crystal	system	theory	remark	s-orbital spin population in the atom's PAW sphere [electrons]	p-orbital spin population in the atom's PAW sphere [electrons]
InGaZnO$_{4}$ with an amorphous structure	O atom (neighbours Zn at 1.85 Å (which has 4 O), Zn at 1.98 Å (4 O), Zn at 2.00 Å (4 O), In at 2.26 Å (6 O); 2.45 Å from the defect) at interstitial H (charge 0; as H on metal; nearest metals Zn at 1.8 Å, Zn at 2.4 Å, Ga at 2.4 Å, In at 2.5 Å and In at 2.9 Å)	r2SCAN meta-GGA	a learned potential made the glass; this form is never the stable one in HSE06	0.003	0.082